First-principles data

| compound | space group | case | method | remark | substitution energy E_sub [eV] |
|---|---|---|---|---|---|
| GaAlAsSb | R3m | Pb_Al, 1/7 substitution | LDA | doubtful: it includes the strain energy of another functional's geometry | 1.44 |
| Hf2TiVO8 | Pm | Cl_O (site 3 of 8), 1/16 substitution | WC | doubtful: it includes the strain energy of another functional's geometry | 2.45 |